LDA predicts that monoclinic O6 Si2 Ti1 in C2, #5 has an energy of mixing from SiO2 and TiO2 in the P3221 structure of 5.419 meV/atom.